We ran PET-OMat-S (machine-learned potential) on Al1 As1 O6 Sr2 (Fm$\bar{3}$m, no. 225) (+2% [111] uniaxial strain) and found that its energy relative to the unstrained structure is 4.575 meV per atom and its applied uniaxial stress (σ > 0 for tension) is 6.516 GPa. We ran Stillinger-Weber (force field) on Cd4 Hg2 S4 Se1 Te1 (P1, no. 1) ((001) plane strained biaxially by +4.5%) and found that its energy relative to the unstrained structure is 35.88 meV per atom and its average in-plane normal stress (+ tensile, − compressive) is 4.573 GPa. We ran r2SCAN on Cu1 Lu1 O2 (R$\bar{3}$m, no. 166) ((10$\bar{1}$0) plane strained biaxially by +2%) and found that its energy relative to the unstrained structure is 10.18 meV per atom and its average in-plane normal stress (+ tensile, − compressive) is 5.508 GPa. We ran MACE-MPA-0 (machine-learned potential) on full-Heusler MnFe$_{2}$Si ([110], [001] shear strain component = +2.4%) and found that its energy relative to the unstrained structure is 2.940 meV per atom and its tangential stress is 3.619 GPa. We ran r2SCAN on HfSnO4 (C2/c) (+0.75% biaxial strain in the (100) plane) and found that its energy relative to the unstrained structure is 1.662 meV per atom and its average in-plane normal stress (+ tensile, − compressive) is 3.092 GPa. We ran PBEsol on Cs1 H2 Na1 Pd1 (I4mm, no. 107) ((001) plane strained biaxially by -1.5%) and found that its energy relative to the unstrained structure is 1.180 meV per atom and its average in-plane normal stress (+ tensile, − compressive) is -0.596 GPa. We ran r2SCAN on Cu1 In1 S4 Si1 (I$\bar{4}$, no. 82) ((001) plane strained biaxially by +1%) and found that its energy relative to the unstrained structure is 0.583 meV per atom and its average in-plane normal stress (+ tensile, − compressive) is 0.429 GPa. We ran PET-OMAD-S+D3(BJ) (machine-learned potential) on Bi2 Na2 O2 S1 Se1 (P4mm, no. 99) (+1.5% uniaxial deformation along [001], cell otherwise fixed) and found that its energy relative to the unstrained structure is 1.175 meV per atom and its applied uniaxial stress (σ > 0 for tension) is 1.380 GPa. We ran r2SCAN on As1 B3 P1 Sb1 (P3m1, no. 156) (+1.6% [0001] uniaxial strain) and found that its energy relative to the unstrained structure is 3.633 meV per atom and its applied uniaxial stress (σ > 0 for tension) is 5.050 GPa. We ran r2SCAN on wurtzite AlSb ((0001) plane strained biaxially by -1.5%) and found that its energy relative to the unstrained structure is 5.457 meV per atom and its average in-plane normal stress (+ tensile, − compressive) is -2.023 GPa. When SrLaO4 (Cm) (+1.5% biaxial strain in the (100) plane) is calculated with SOGGA, the energy relative to the unstrained structure is 1.700 meV per atom and the average in-plane normal stress (+ tensile, − compressive) is 1.247 GPa. When Mg5 Te6 Zn1 (P$\bar{3}$1m, no. 162) (+2% uniaxial deformation along [0001], cell otherwise fixed) is calculated with PBEsol, the energy relative to the unstrained structure is 2.964 meV per atom and the applied uniaxial stress (σ > 0 for tension) is 1.752 GPa. When MgGa2HfO6 (R3) (-2.4% uniaxial strain along [11-20]) is calculated with PBEsol, the energy relative to the unstrained structure is 4.077 meV per atom and the applied uniaxial stress (σ > 0 for tension) is -5.037 GPa. We ran PBEsol on pyrite-type MgO$_{2}$ (+1.5% [001] uniaxial strain) and found that its energy relative to the unstrained structure is 1.397 meV per atom and its applied uniaxial stress (σ > 0 for tension) is 3.121 GPa. We ran PBEsol on Cd2 Hg1 S6 Zn3 (P3m1, no. 156) ((10$\bar{1}$0) plane strained biaxially by +2%) and found that its energy relative to the unstrained structure is 5.751 meV per atom and its average in-plane normal stress (+ tensile, − compressive) is 2.089 GPa. We ran PBEsol on Ga2 S4 Sb1 (I4/m, no. 87) ((001) plane strained biaxially by +2.4%) and found that its energy relative to the unstrained structure is 3.815 meV per atom and its average in-plane normal stress (+ tensile, − compressive) is 0.939 GPa. We ran LDA on Cs2HgClBr3 (Immm) (-0.5% biaxial strain in the (100) plane) and found that its energy relative to the unstrained structure is 0.270 meV per atom and its average in-plane normal stress (+ tensile, − compressive) is -0.244 GPa. We ran PBEsol on wurtzite GaAs ([0001], [11$\bar{2}$0] shear strain component = +2.25%) and found that its energy relative to the unstrained structure is 1.232 meV per atom and its tangential stress is 0.774 GPa. When Rb1 S2 Y1 (P6$_{3}$/mmc, no. 194) (+2.25% biaxial (10$\bar{1}$0) strain at constant perpendicular cell length) is calculated with PET-OMat-S (machine-learned potential), the energy relative to the unstrained structure is 8.172 meV per atom and the average in-plane normal stress (+ tensile, − compressive) is 2.003 GPa. When SnGe2Si5 (Pmm2) (-3.6% biaxial strain in the (100) plane) is calculated with PET-OMat-S (machine-learned potential), the energy relative to the unstrained structure is 29.81 meV per atom and the average in-plane normal stress (+ tensile, − compressive) is -5.837 GPa. When Ge4 S4 Se1 Sn2 Te1 (Cm, no. 8) ((001) plane strained biaxially by -1%) is calculated with r2SCAN (remark: doubtful: it relaxed to a cell whose proportions differ from the given one's by over 8%), the energy relative to the unstrained structure is 0.917 meV per atom and the average in-plane normal stress (+ tensile, − compressive) is -0.547 GPa. When Cr2Co (Fd-3m) (-0.5% biaxial strain in the (111) plane) is calculated with r2SCAN, the energy relative to the unstrained structure is 0.780 meV per atom and the average in-plane normal stress (+ tensile, − compressive) is -2.227 GPa. When Pd3 Pt4 Si1 (I4/mmm, no. 139) ([110], [001] shear strain component = +3.38%) is calculated with PET-OMat-S (machine-learned potential), the energy relative to the unstrained structure is 3.393 meV per atom and the tangential stress is 2.163 GPa. We ran PET-OMAD-S (machine-learned potential) on Hg2 S1 Se4 Zn3 (R3m, no. 160) ((11$\bar{2}$0) plane strained biaxially by +1.2%) and found that its energy relative to the unstrained structure is 2.180 meV per atom and its average in-plane normal stress (+ tensile, − compressive) is 1.198 GPa.